Computed values

## W2GeSi3 (P21/m), neutral W vacancy (next to 2 Ge and 8 Si), 24-atom cell
hybrid DFT (HSE06) results
density of states within about 0.4 eV of the Fermi level: 0.107 states/eV per atom